First-principles data

formula  symmetry  case  method  remark  result
CsMnF<sub>4</sub>  P4/n, No. 85  neutral Mn monovacancy, simulation box of 24 atoms  PBEsol  doubtful: the cell, or its vacuum, may be too small for this result  calculated widest band gap in the vicinity of the Fermi level 0.224 eV; calculated energy separation between the highest filled and lowest empty states 0.224 eV
Ag3SbSe3  R-3  neutral He interstitial, 28-atom cell, from the pure elements  optB86b-vdW  doubtful: it includes the strain energy of another functional's geometry  E<sub>form</sub> 0.42 eV